Calculated properties

DFT (LDA) gives a bilayer of α-In2Se3-type Al2Te3 (fourfold side down) midway between AbBcA BcCaB and AbBcA CaAbC stacking (stacking listed bottom to top, anions in uppercase) (remark: not checked against measurements; rough, as the gap is nearly or fully closed) a relative energy with respect to AbBcA BcCaB stacking of 25.80 meV per unit cell, a vdW gap d_vdW (atomic plane to atomic plane) of 3.461 Å and a potential step (top vacuum minus bottom vacuum) of -2060.6 mV.